We ran r2SCAN+rVV10 on a neutral gallium vacancy (V_Ga) in Ga2 In1 Sb3 (No. 9) (4a site (0.5, 0.25, 1.0), Ga-rich conditions) and found that its unrelaxed defect formation energy is 2.75 eV. When a neutral niobium vacancy (V_Nb) in Nb2CAs MAX phase (in the niobium-rich limit) is calculated with DFT-r2SCAN, the unrelaxed defect formation energy is 3.50 eV and the Δμ_tot is 0.0 μ_B. We ran DFT-r2SCAN on a neutral germanium vacancy (V_Ge) in ordered Sn0.125Ge0.875 (No. 215) (Wyckoff 4e, x = 0.26, y = 0.26, z = 0.26, germanium-rich growth conditions) and found that its unrelaxed defect formation energy is 3.00 eV. When a neutral Cu vacancy in Cu2InAlTe4 (I-42m) (Cu-rich) is calculated with r2SCAN+rVV10, the unrelaxed defect formation energy is 0.35 eV. We ran DFT-r2SCAN on a neutral Li vacancy in LiTaO3 (P-1) (Li-rich) and found that its unrelaxed defect formation energy is 6.13 eV and its Δμ_tot is 1 μ_B. When a neutral oxygen vacancy (V_O) in B2 Cu1 O16 S4 (No. 2) (Wyckoff 2i, x = 0.3, y = 0.49, z = 0.79, oxygen-rich growth) is calculated with DFT-r2SCAN, the unrelaxed defect formation energy is 2.23 eV and the Δμ_tot is 0.0 μ_B. We ran DFT-r2SCAN on a neutral oxygen vacancy (V_O) in C2 Ho1 K1 O6 (No. 15) (8f site at (0.23, 0.02, 0.62), O-rich conditions) and found that its unrelaxed defect formation energy is 5.02 eV and its change in net magnetisation with 4f moments omitted is 0.0 μ_B. When a neutral Sn vacancy in Sc3Pd12Sn (P4/mmm) (Sn-rich) is calculated with DFT-r2SCAN, the unrelaxed defect formation energy is 3.28 eV and the Δμ_tot is 0.0 μ_B. When a neutral Ba vacancy in BaCu2P4 (Fddd) (Ba-rich) is calculated with DFT-r2SCAN, the unrelaxed defect formation energy is 3.99 eV and the Δμ_tot is 0.0 μ_B. When a neutral rhodium vacancy (V_Rh) in Ca2 Rh1 (No. 225) (in the rhodium-rich limit) is calculated with DFT-r2SCAN, the unrelaxed defect formation energy is 1.07 eV and the Δμ_tot is 0.0 μ_B. We ran DFT-r2SCAN on a neutral Ta vacancy in TaW7 (R-3m) (Ta-rich) and found that its unrelaxed defect formation energy is 4.61 eV and its Δμ_tot is 0.0 μ_B. When a neutral calcium vacancy (V_Ca) in Ca1 O6 Ta2 (No. 62) (in the calcium-rich limit) is calculated with DFT-r2SCAN, the unrelaxed defect formation energy is 12.11 eV and the Δμ_tot is 2 μ_B. When a neutral Mg vacancy in La3MgBi5 (P63/mcm) (Mg-rich) is calculated with r2SCAN+rVV10, the unrelaxed defect formation energy is 1.72 eV. When a neutral Ti vacancy in TiCoSi (Pnma) (Ti-rich) is calculated with DFT-r2SCAN, the unrelaxed defect formation energy is 4.13 eV and the Δμ_tot is -3.8 μ_B. We ran DFT-r2SCAN on a neutral rhodium vacancy (V_Rh) in B2 Rh5 Sc2 Si1 (No. 127) (Wyckoff position 2c at (0, 0.5, 0.5), Rh-rich limit) and found that its unrelaxed defect formation energy is 2.80 eV and its Δμ_tot is 0.0 μ_B. We ran DFT-r2SCAN on a neutral strontium vacancy (V_Sr) in N1 O3 Sr2 Ta1 (No. 63) (in the strontium-rich limit) and found that its unrelaxed defect formation energy is 8.03 eV. When a neutral hydrogen vacancy (V_H) in C20H20F6O4PS12 (No. 2) (Wyckoff 2i, x = 0.22, y = 0.32, z = 0.12, hydrogen-rich growth) is calculated with r2SCAN+rVV10, the unrelaxed defect formation energy is 2.42 eV. We ran DFT-r2SCAN on a neutral Al vacancy in Sr3Al3TaSi2O14 (P321) (Al-rich) and found that its unrelaxed defect formation energy is 14.20 eV and its Δμ_tot is 1 μ_B. We ran DFT-r2SCAN on a neutral lithium vacancy (V_Li) in M-LiTa3O8 (in the lithium-rich limit) and found that its unrelaxed defect formation energy is 6.33 eV and its Δμ_tot is 1 μ_B. We ran r2SCAN+rVV10 on a neutral niobium vacancy (V_Nb) in Nb2 Se9 (No. 2) (Wyckoff 2i, x = 0.08, y = 0.14, z = 0.1, niobium-rich growth) and found that its unrelaxed defect formation energy is 5.54 eV and its Δμ_tot is 1 μ_B. We ran DFT-r2SCAN on a neutral indium vacancy (V_In) in In3 Mg1 Sr1 (No. 119) (Wyckoff 4e, x = 0, y = 0, z = 0.39, indium-rich growth conditions) and found that its unrelaxed defect formation energy is 1.38 eV. When a neutral yttrium vacancy (V_Y) in B2 Ni13 Y3 (No. 191) (1a site (0, 0, 0), Y-rich conditions) is calculated with DFT-r2SCAN, the unrelaxed defect formation energy is 4.13 eV and the Δμ_tot is 0.0 μ_B. We ran DFT-r2SCAN on a neutral manganese vacancy (V_Mn) in Ca1 Ge2 Mn2 (No. 139) (in the manganese-rich limit) and found that its unrelaxed defect formation energy is 1.52 eV and its Δμ_tot is 3.9 μ_B. When a neutral carbon vacancy (V_C) in Al3 C3 Y1 (No. 194) (Wyckoff 4f, x = 1/3, y = 2/3, z = 0.09, carbon-rich growth) is calculated with DFT-r2SCAN, the unrelaxed defect formation energy is 2.38 eV and the Δμ_tot is 0.0 μ_B. When a neutral zinc vacancy (V_Zn) in N1 Ta3 Zn3 (No. 227) (Wyckoff position 16c at (0, 0, 0), Zn-rich limit) is calculated with DFT-r2SCAN, the unrelaxed defect formation energy is 2.25 eV and the Δμ_tot is 0.0 μ_B. When a neutral gadolinium vacancy (V_Gd) in Gd2 O7 Si2 (No. 14) (Wyckoff 4e, x = 0.03, y = 0.11, z = 0.36, gadolinium-rich growth conditions) is calculated with DFT-r2SCAN, the unrelaxed defect formation energy is 16.23 eV and the Δμ_tot is 6 μ_B. We ran DFT-r2SCAN on a neutral gallium vacancy (V_Ga) in ordered Ga0.5Al1.5O3 (No. 148) (in the gallium-rich limit) and found that its unrelaxed defect formation energy is 10.75 eV and its Δμ_tot is 3 μ_B. We ran DFT-r2SCAN on a neutral Ni vacancy in CaNi2Ge2 (I4/mmm) (Ni-rich) and found that its unrelaxed defect formation energy is 1.16 eV and its Δμ_tot is 0.0 μ_B. We ran DFT-r2SCAN on a neutral uranium vacancy (V_U) in parsonsite (Pb2UO2(PO4)2) (in the uranium-rich limit) and found that its unrelaxed defect formation energy is 22.70 eV and its Δμ_tot is 2 μ_B. We ran DFT-r2SCAN on a neutral gallium vacancy (V_Ga) in Ga1 Pd3 Sc4 (No. 166) (in the gallium-rich limit) and found that its unrelaxed defect formation energy is 2.19 eV and its Δμ_tot is 0.0 μ_B. We ran DFT-r2SCAN on a neutral gallium vacancy (V_Ga) in monoclinic Ga2Se3 (4a site (0, 0.09, 0), Ga-rich conditions) and found that its unrelaxed defect formation energy is 4.47 eV and its Δμ_tot is 0.9 μ_B. When a neutral barium vacancy (V_Ba) in As2 Ba1 Cr2 (No. 139) (in the barium-rich limit) is calculated with DFT-r2SCAN, the unrelaxed defect formation energy is 3.99 eV and the Δμ_tot is 0.0 μ_B.